DFT results

r2SCAN run on ordered AlSb0.125As0.875 (F-43m, No. 216), Gd_Al, ordered alloy, 16e Wyckoff site, 4-fold As coordination, average bond length 2.48 Å finished: net atomic charge of Gd from Bader analysis, defect charge state 0 = 1.69 e
r2SCAN run on YAG garnet, Gd_Y finished: net atomic charge of Gd from Bader analysis, defect charge state 0 = 2.21 e